Crystal  Space group  Case  Theory  Remark  Result
hexagonal AsN₂PTi₄  P6̄m2, no. 187  -  HSE06  -  theoretical band gap 0.00 eV
Pt3Pd6Tl2Cd  C2/m  -  PBEsol  -  theoretical band gap 0.00 eV
orthorhombic AlB₂GaSb₄  Amm2, no. 38  -  Hartree-Fock+SOC  -  average volume per atom 24.2 A^3/atom
CsKBrI  R3m  -  r²SCAN  -  average electron effective mass 0.37 m₀
ZnWO4  I41/a  -  DSH  -  theoretical direct gap Eg,dir 5.090 eV
Ag4Br3I  Pm-3m  -  vdW-DF-cx  -  average volume per atom 24.7 A^3/atom
cubic PdSiTe  F4̄3m, no. 216  using the PdGeTe cell parameters  AM05  -  theoretical band gap 0.00 eV
orthorhombic AlBN₂  Pmc2₁, no. 26  -3.6% (100) biaxial strain, out-of-plane dimension fixed  RS-DDH  -  theoretical band gap 6.53 eV
orthorhombic Hf₂Sc₉Zr  Immm, no. 71  [010] axis strained by -2.25%, remaining dimensions unchanged  PBEsol  -  lowest Γ-point phonon frequency excluding acoustic modes (imaginary reported as negative) 78.71 cm^-1
hexagonal Be₂Zr  P6/mmm, no. 191  -  LDA  -  electronic DOS in a window of about ±0.2 eV centered on the Fermi energy 0.670 states/eV per atom; average electron speed at the Fermi level 3.836 10⁵ m/s
tetragonal BiLaO₄  I4₁/a, no. 88  -  MS-B86bl  -  average electron effective mass 0.47 m₀
tetragonal magnesium gallium selenide  P4̄2m, no. 111  -  r2SCAN+D3(BJ)  -  harmonic average of the effective mass of holes over crystal directions 0.814 m₀
rhombohedral Pb₅S₂Se₂Te  R3m, no. 160  -  PBEsol  without LO-TO splitting  highest Γ-point phonon frequency 218 cm^-1
Mg2EuAs2  P-3m1  -1% biaxial strain in the (0001) plane  HSE06  -  average volume per atom 24.3 A^3/atom
rhombohedral GeSeSnTe  R3m, no. 160  -  PBEsol  -  lowest Γ-point phonon frequency excluding acoustic modes (imaginary reported as negative) 69.04 cm^-1; κl,avg (300 K) 2.045 W m-1 K-1; κL perpendicular to c at room temperature 2.177 W m-1 K-1; c-axis phonon thermal conductivity κph at room temperature 1.780 W m-1 K-1; direction-averaged lattice contribution to the thermal conductivity at room temperature with every element isotopically pure 2.072 W m-1 K-1
monoclinic Cu₂InO₁₆ScW₄  C2, no. 5  -  r2SCAN+D3(BJ)  doubtful  static k value 19.0